First-principles data

- non-crystalline Si3N4 with areal densities of 4.3 fluorine atoms/nm² and 4.3 NH groups/nm², etch step F2(g) → F (on a further H) + F (on a further N), with the surface's N-H parted, which frees HF (the first reaction of F2 near the Si-N back bond of (*N)SiF3; once the site has reacted with 2 HF), at a site with one Si that starts bonded to F at 1.57, F at 1.58, F at 1.58 and N at 1.67 Å, 1.16 nm² cell: r2SCAN+rVV10 (remark: one patch of a glass that a learned potential made; one site of one small amorphous model; the surface is metastable, as it has a lower form) E_HOMO (slab, before reaction, vs. vacuum) -6.19 eV, E_LUMO (slab, before reaction, vs. vacuum) -1.97 eV
- amorphous mixed oxide of indium, gallium and zinc in the atomic proportions 4:1:1, O atom (of a hydroxyl; neighbours In at 2.19 Å (which has 6 O), In at 2.20 Å (6 O); H at 0.983 Å; 0.98 Å from the defect) at interstitial H (charge +1; as a hydroxyl; nearest metals In at 2.4 Å, In at 2.8 Å, In at 2.8 Å, In at 2.9 Å and Ga at 3.0 Å), 1 eV broadening, energy scale calibrated to ZnO's measured peak: LAK with a full core hole on r2SCAN geometries (remark: not checked against measurements; a learned potential made the glass) O K-edge absorption cross section at the 1st of 2 peaks 0.81 Mb, O K-edge absorption cross section at the 2nd of 2 peaks 1.26 Mb
- Si dangling bond (three Si back bonds) near the interface of HfO2/SiO2/Si(001), 0.6 Å into the Si from interface 4, the lower (001) face of Si against SiO2, total charge 0, reaction: Si-F + H2O → Si-OH + HF: RPBE (remark: one path at one site in one model; not checked against measurements) forward reaction barrier 1.25 eV, E_TS − E_FS 0.91 eV, reaction energy 0.34 eV
- InGaZnO4 (amorphous, low density, 5.53 g/cm³), Ga atom (bonded to 4 O; 3.94 Å from the defect) at an O vacancy holding two H (charge 0; as two H on metals; the missing O was bonded to 4 In; nearest metals In at 2.1 Å, In at 2.3 Å, In at 2.3 Å, In at 2.5 Å and Zn at 3.5 Å): DFT (r2SCAN) (remark: not checked against measurements; a learned potential made the glass; the structure isn't a minimum in HSE06; with the core hole its sign may differ) initial-state contribution to the Ga 1s binding energy shift from the average over Ga atoms in the defect-free film 0.18 eV, Ga 1s BE shift (initial state only, same atom, defective minus pristine) 0.02 eV